Simulation summary

Calculations on tetragonal Al$_2$CoTi (No. 123) with EAM (force field) (remark: without LO-TO splitting) yield a highest Γ-point phonon frequency of 318 cm⁻¹.